Simulation summary

Task: estimate the DFT (r2SCAN) result for a monoclinic PbZn16Ti7O32(001) slab (space group C2/m) (remark: may be polar).
Answer: surface energy per unit area 1.15 J/m^2

Q: What does DFT (r2SCAN) give for a dolomite-type BaSn(BO3)2(10-17) slab?
A: The surface energy per unit area is 0.85 J/m^2.

Q: What does DFT (r2SCAN) give for an orthorhombic SrZrF6(201) slab (space group Cmme)?
A: The surface energy per unit area is 0.46 J/m^2.

Q: What does DFT (r2SCAN) give for a tetragonal Fe4Ni15Sn(001) slab (space group P4/mmm)?
A: The surface energy per unit area is 1.74 J/m^2.

Task: estimate the DFT (r2SCAN) result for the (110) surface of Nb3Bi (space group Pm-3n).
Answer: surface energy per unit area 1.85 J/m^2

Task: estimate the r2SCAN+rVV10 result for a hexagonal BaAg3Zn2(21-30) slab (space group P6/mmm).
Answer: surface energy per unit area 0.99 J/m^2

Task: estimate the r2SCAN+rVV10 result for an orthorhombic Cs2WO4(013) slab (space group Pnma).
Answer: surface energy per unit area 0.33 J/m^2

Task: estimate the r2SCAN+U+rVV10 result for a β′-MoO3(010) slab.
Answer: surface energy per unit area 0.53 J/m^2

Task: estimate the DFT (r2SCAN) result for the (10-10) surface of Hf2ZnN (space group P63/mmc).
Answer: surface energy per unit area 1.66 J/m^2

Q: What does DFT (r2SCAN) give for the (001) surface of Zr4SiN2 (space group Cmcm)?
A: The surface energy per unit area is 2.07 J/m^2.

Q: What does DFT (r2SCAN) give for a cubic ScFe2(311) slab (space group Fd-3m)?
A: The surface energy per unit area is 1.97 J/m^2.

Q: What does DFT (r2SCAN) give for the (102) surface of InGa16Al15As32 (space group I-42m)?
A: The surface energy per unit area is 0.98 J/m^2.

Task: estimate the DFT (r2SCAN) result for a tetragonal NaNdO2(100) slab (space group I41/amd).
Answer: surface energy per unit area 0.76 J/m^2

Task: estimate the DFT (r2SCAN) result for a tetragonal Cu7CdIn8Te16(100) slab (space group I-4).
Answer: surface energy per unit area 0.30 J/m^2

Q: What does DFT (r2SCAN) give for a triclinic Ni7Pt4(20-1) slab (space group P-1)?
A: The surface energy per unit area is 1.85 J/m^2.

Task: estimate the DFT (r2SCAN) result for an orthorhombic Hf3B3C(111) slab (space group Cmcm).
Answer: surface energy per unit area 2.46 J/m^2